an As vacancy near the Al2O3/In0.5Ga0.5As(001) interface with As termination (1.1 Å into the In0.5Ga0.5As from interface 1, the upper As-terminated (001) face of In0.5Ga0.5As against Al2O3, at a site bonded to 1 Al + 1 Ga + 1 In) was studied in TASK (remark: one site in one model; shallow levels aren't counted), where its stable charge across the gap of In0.5Ga0.5As equals 1 e.